{"formula": "Sr2CaWO6", "sg": "P21/c", "xc": "r²SCAN+rVV10", "theoretical density [g/cm^3]": 5.99, "formation energy with respect to competing phases [meV per atom]": -43, "cohesive energy [eV per atom]": 6.26}
{"formula": "Cs5LaBi4Te10", "sg": "Cmcm", "xc": "r²SCAN+rVV10", "theoretical density [g/cm^3]": 5.93, "formation energy with respect to competing phases [meV per atom]": 3, "cohesive energy [eV per atom]": 3.11}
{"formula": "ordered MgTe0.2Se0.8", "sg": "I4/mmm", "xc": "r2SCAN meta-GGA", "theoretical density [g/cm^3]": 4.32, "formation energy with respect to competing phases [meV per atom]": 53, "cohesive energy [eV per atom]": 3.43}
{"formula": "sodium chromium vanadium oxide NaCrV4O12", "sg": "P-1", "xc": "r²SCAN+U", "theoretical density [g/cm^3]": 3.86, "formation energy with respect to competing phases [meV per atom]": 23}
{"formula": "tantalum niobium oxide TaNb38O40", "sg": "P4", "xc": "r2SCAN meta-GGA", "theoretical density [g/cm^3]": 7.38, "formation energy with respect to competing phases [meV per atom]": 37, "cohesive energy [eV per atom]": 6.84, "DOS at EF [per eV per atom]": 0.36}
{"formula": "rubidium zinc manganese selenide Rb2ZnMn2Se4", "sg": "Ibam", "xc": "r2SCAN meta-GGA", "theoretical density [g/cm^3]": 4.44, "formation energy with respect to competing phases [meV per atom]": -2, "cohesive energy [eV per atom]": 3.34}
{"formula": "lithium indium fluoride LiInF4", "sg": "Pbcn", "xc": "r2SCAN meta-GGA", "theoretical density [g/cm^3]": 4.75, "formation energy with respect to competing phases [meV per atom]": -23, "cohesive energy [eV per atom]": 4.20}
{"formula": "Mn-Cd-In compound MnCd5In", "sg": "P1", "xc": "r2SCAN meta-GGA", "theoretical density [g/cm^3]": 8.22, "formation energy with respect to competing phases [meV per atom]": 62, "cohesive energy [eV per atom]": 1.52, "DOS at EF [per eV per atom]": 0.37}
{"formula": "Cs2P2S6", "sg": "Immm", "xc": "r2SCAN meta-GGA", "theoretical density [g/cm^3]": 2.74, "cohesive energy [eV per atom]": 3.42}
{"formula": "Ta2FeCoGeSb", "sg": "I212121", "xc": "r²SCAN+rVV10", "theoretical density [g/cm^3]": 11.53, "formation energy with respect to competing phases [meV per atom]": 35, "cohesive energy [eV per atom]": 5.88}
{"formula": "Y2BeAl2O7", "sg": "P-421m", "xc": "r2SCAN meta-GGA", "theoretical density [g/cm^3]": 4.24, "formation energy with respect to competing phases [meV per atom]": 92, "cohesive energy [eV per atom]": 6.70}
{"formula": "Cs3FeMo2(SO4)6", "sg": "P-3", "xc": "r²SCAN+U", "theoretical density [g/cm^3]": 3.58, "formation energy with respect to competing phases [meV per atom]": 0}
{"formula": "Co-V-In compound Co2VIn", "sg": "Fm-3m", "xc": "r2SCAN meta-GGA", "theoretical density [g/cm^3]": 8.85, "formation energy with respect to competing phases [meV per atom]": 72, "cohesive energy [eV per atom]": 4.14, "DOS at EF [per eV per atom]": 0.30}
{"formula": "Na2Th8(CN2)5N8", "sg": "R-3m", "xc": "r2SCAN meta-GGA", "theoretical density [g/cm^3]": 6.90, "formation energy with respect to competing phases [meV per atom]": 4, "cohesive energy [eV per atom]": 6.59}
{"formula": "cobalt vanadium oxide CoVO4", "sg": "I41md", "xc": "r²SCAN+U", "theoretical density [g/cm^3]": 5.22, "formation energy with respect to competing phases [meV per atom]": 75}
{"formula": "defect chalcopyrite HgGa2S4", "sg": "I-4", "measured": "density = 5 g/cm³ (defect chalcopyrite)", "xc": "r2SCAN meta-GGA", "theoretical density [g/cm^3]": 4.86, "formation energy with respect to competing phases [meV per atom]": -27, "cohesive energy [eV per atom]": 3.22}
{"formula": "cesium aluminum sulfide CsAlS3", "sg": "P21/c", "xc": "r²SCAN+rVV10", "theoretical density [g/cm^3]": 3.04, "formation energy with respect to competing phases [meV per atom]": 21, "cohesive energy [eV per atom]": 3.97}
{"formula": "calcium vanadium oxide Ca5V3O13", "sg": "P-1", "xc": "r²SCAN+U", "theoretical density [g/cm^3]": 3.32, "formation energy with respect to competing phases [meV per atom]": -12}
{"formula": "Au-Zn compound Au5Zn", "sg": "C2/m", "xc": "r2SCAN meta-GGA", "theoretical density [g/cm^3]": 17.16, "DOS at EF [per eV per atom]": 0.276}
{"formula": "RbInHfO4", "sg": "P21/m", "xc": "r2SCAN meta-GGA", "theoretical density [g/cm^3]": 6.03}
{"formula": "Ba6Al2TeO12", "sg": "Fmmm", "xc": "r²SCAN+rVV10", "theoretical density [g/cm^3]": 6.26, "formation energy with respect to competing phases [meV per atom]": 48, "cohesive energy [eV per atom]": 5.60}
{"formula": "tantalum gold carbide Ta6Au7C4", "sg": "R-3m", "xc": "r2SCAN meta-GGA", "theoretical density [g/cm^3]": 16.58, "formation energy with respect to competing phases [meV per atom]": 8, "cohesive energy [eV per atom]": 6.42, "DOS at EF [per eV per atom]": 0.41}
{"formula": "GaZr4C2S4", "sg": "P2/m", "xc": "r2SCAN meta-GGA", "theoretical density [g/cm^3]": 5.18, "cohesive energy [eV per atom]": 6.11, "DOS at EF [per eV per atom]": 0.198}
{"formula": "platinum hafnium nitride Pt2Hf8N7", "sg": "R3m", "xc": "r2SCAN meta-GGA", "theoretical density [g/cm^3]": 14.65, "formation energy with respect to competing phases [meV per atom]": 110, "cohesive energy [eV per atom]": 7.31, "DOS at EF [per eV per atom]": 0.21}
{"formula": "Nb4XeF22", "sg": "P1", "xc": "r²SCAN+rVV10", "theoretical density [g/cm^3]": 3.71, "formation energy with respect to competing phases [meV per atom]": 15, "cohesive energy [eV per atom]": 4.77}
{"formula": "Au2Ta4N3", "sg": "P63/mmc", "xc": "r2SCAN meta-GGA", "theoretical density [g/cm^3]": 16.42, "formation energy with respect to competing phases [meV per atom]": 60, "cohesive energy [eV per atom]": 6.78, "DOS at EF [per eV per atom]": 0.13}
{"formula": "Ru-Ir-Pt-Au compound Ru2IrPt2Au2", "sg": "Pnma", "xc": "r2SCAN meta-GGA", "theoretical density [g/cm^3]": 18.35, "formation energy with respect to competing phases [meV per atom]": 46, "cohesive energy [eV per atom]": 5.40, "DOS at EF [per eV per atom]": 0.63}
{"formula": "mercury beryllium telluride HgBe7Te8", "sg": "C2", "xc": "r2SCAN meta-GGA", "theoretical density [g/cm^3]": 5.56, "formation energy with respect to competing phases [meV per atom]": 21, "cohesive energy [eV per atom]": 3.24}
{"formula": "strontium zinc phosphide Sr2ZnP2", "sg": "Cmc21", "xc": "r²SCAN+rVV10", "theoretical density [g/cm^3]": 4.02, "formation energy with respect to competing phases [meV per atom]": -51, "cohesive energy [eV per atom]": 3.65}
{"formula": "hafnium mercury carbide Hf6Hg4C5", "sg": "P-3m1", "xc": "r2SCAN meta-GGA", "theoretical density [g/cm^3]": 13.44, "formation energy with respect to competing phases [meV per atom]": 24, "cohesive energy [eV per atom]": 5.96, "DOS at EF [per eV per atom]": 0.35}
{"formula": "palladium copper zinc antimonide PdCu4ZnSb", "sg": "P4/nmm", "xc": "r2SCAN meta-GGA", "theoretical density [g/cm^3]": 9.22, "formation energy with respect to competing phases [meV per atom]": 70, "cohesive energy [eV per atom]": 3.49, "DOS at EF [per eV per atom]": 0.33}
{"formula": "Pd4Ge3As9", "sg": "R3", "xc": "r2SCAN meta-GGA", "theoretical density [g/cm^3]": 6.81, "formation energy with respect to competing phases [meV per atom]": 33, "cohesive energy [eV per atom]": 3.60, "DOS at EF [per eV per atom]": 0.30}